Ce2CuO4 in I4/mmm by GGA-PBEsol => mean atomic volume 12.9 Å^3/atom
Hf2Pt9Sb in P4/mmm, Zr substituting for Hf, 1 in 4 by r²SCAN => lattice parameter along the a axis 4.018 Å, c 12.14 Å, ⟨d⟩ from the doped site to its 12 NNs 2.833 Å, ΔV/V (per-atom volumes) 0.193 %
AgAsCaO4 in I-4, neutral F interstitial defect (F_i), 28-atom supercell by r²SCAN => greatest distance moved by any host atom 1.237 Å
Al6NbTi(010) surface in C2/m, film thickness 3.8 Å by r²SCAN => surface energy 2.03 J/m²
FeCu2Al2In2 in F222 by GGA-PBEsol => calculated Eg 0.00 eV
CASN (CaAlSiN3) in P21, (100) slab, film thickness 4.9 Å by r2SCAN+D3(BJ) => surface energy 1.79 J/m²
CoInSb in F-43m, neutral In vacancy (VIn), 24-atom simulation cell, with respect to the elemental phases by r²SCAN => E_f 1.36 eV
BaGaLiP2(110) surface in C2/m, film thickness 7.6 Å by GGA-PBEsol => surface energy 0.96 J/m²
Sb4Te3(11-20) surface in R-3m, film thickness 4.3 Å by HSE (remark: doubtful: it includes the strain energy of another functional's geometry) => surface energy 0.27 J/m²
double perovskite CoMnO6Y2 by AM05 => net spin moment 0.60 μ_B/atom
magnesium boron nitride (Mg3BN3) in P4/mmm, Re-on-Mg substitution (ReMg) (4-fold site), 1 out of 24 by r²SCAN => lattice parameter along the a axis 3.067 Å, c 7.977 Å, ΔV/V (per-atom volumes) 0.536 %
AlCu3Y2Zn4 in P-4m2 by optB88-vdW => DOS within ~0.4 eV of EF 0.551 states/eV per atom
Cu2Te3Zr(001) surface in C2/m, film thickness 14.3 Å by PET-OMAD-S (machine-learned potential) => surface energy 0.39 J/m²
Ni2VZn in P4/mmm, Hg-on-Zn substitution (Hg_Zn), 1 out of 8 by GGA-PBEsol => substitutional energy 1.21 eV
Cu4Pd5V(110) surface in P4/mmm, film thickness 8.5 Å by LDA => DOS within ~0.2 eV of EF 0.605 states/eV per atom, spin polarization near the Fermi level 28.43 %, largest local magnetic moment (spin contribution) 1.863 Bohr magnetons
Ca3La3Pd4 in C2, neutral La vacancy (VLa) (site 1 of 2), 30-atom supercell by optB88-vdW => DOS within ~0.4 eV of EF 0.647 states/eV per atom
Ca4Pd5Zr(101) surface in P4/mmm, film thickness 10.1 Å by rev-vdW-DF2 => electron work function 3.38 eV
hcp nickel, Ir at a substitutional site (IrNi), 1 out of 36 by GGA-PBEsol (remark: doubtful) => total magnetization of the cell 23.54 Bohr magnetons
AgSe2Y(11-20) surface in P-3m1, film thickness 12.1 Å by optB86b-vdW => ionization potential 5.47 eV
B3Ru2 in P63/mmc by BEEF-vdW => DOS within ~0.4 eV of EF 0.223 states/eV per atom
AgPt4 in R-3m by r²SCAN => lattice parameter along the a axis 2.773 Å, c 35.10 Å
In3Pt2 in P-3m1, Cd-on-In substitution (CdIn) (11-fold site), 1 out of 18 by HSE => substitutional energy 0.24 eV
Al9Ti2W in Fmmm by EAM (force field) (remark: doubtful: it relaxed to a cell whose proportions differ from the given one's by over 8%) => Hill shear modulus 25.76 GPa, aggregate Young's modulus Y (VRH) 69.49 GPa, highest Gamma-point phonon wavenumber of the calculated cell 298.7 cm-1, energy relative to the composition-weighted average of TiAl3 and WAl3 in their I4/mmm forms -16.08 meV atom⁻¹, Poisson's ratio νH in the Hill approximation 0.349, polycrystalline longitudinal sound velocity 5.081 km/s
Ca3CoIn3Sn2 in P-62m by r2SCAN+rVV10 => DOS within ~0.4 eV of EF 0.455 states/eV per atom